Q: What does HISS give for the Co$_2$RhSc$_3$Ge$_3$(010) surface (Amm2) (16.6 Å slab)?
A: The DOS within ~0.2 eV of E$_F$ is 0.286 states/eV per atom.

Task: estimate the LDA (VWN) result for a nanosheet of CaGe$_2$As$_2$ (R$\bar{3}$m) (3 layers thick).
Answer: DOS within ~0.2 eV of E$_F$ 0.055 states/eV per atom